crystal, space group, method, remark, B0 [GPa]
H3 Li2 Rb1, "Immm, orthorhombic", PET-MAD-S 1.6 (machine-learned potential), -, 24
Al1 Li1 O8 Se2, "C2/m, monoclinic", SevenNet-0 (machine-learned potential), -, 36
LaFe2In2B, P4/mmm, PBEsol, -, 125
TiCo2ZnGe2, P-3m1, PBEsol, -, 158
Ag4 Al1 Zn2, "I4/mmm, tetragonal", MACE-MPA-0 (machine-learned potential), doubtful: it relaxed to a cell whose proportions differ from the given one's by over 8%, 76
Ba1 Cl4 Pb1, "P4/mmm, tetragonal", optB88-vdW, -, 36
C2 Si1 Zr1, "P63mc, hexagonal", vdW-DF2, -, 136
Al1 As3 In2, "Cm, monoclinic", PBEsol, -, 56
Al1 Ga3 N3 Sb1, "Pm, monoclinic", PBEsol, -, 65
In1 Sr1 Zn3, "I4mm, tetragonal", PBEsol, -, 54
Cd1 Hg2 S2 Te2 Zn1, "Amm2, orthorhombic", Stillinger-Weber (force field), -, 60
Na2 S1 Se3 Sn1 Zn1, "Cm, monoclinic", PET-OMat-S (machine-learned potential), -, 32